Computed values

underdense amorphous InGaZnO<sub>4</sub> of density 5.53 g/cm³, O atom (neighbours Zn at 2.09 Å (which has 4 O), In at 2.28 Å (6 O), In at 2.30 Å (6 O), In at 2.40 Å (5 O), In at 2.46 Å (5 O); H at 2.10 Å; 2.1 Å from the defect) with the most spin in its sphere at interstitial H (charge 0; as H on metal; nearest metals Zn at 1.8 Å, In at 2.2 Å, In at 3.0 Å, Zn at 3.1 Å and Zn at 3.3 Å); LAK on r²SCAN geometries (remark: a learned potential made the glass; the structure isn't a minimum in HSE06; this form is never the stable one in HSE06); net s spin on the atom (in its PAW sphere): 0.011 electrons; net p spin on the atom (in its PAW sphere): 0.268 electrons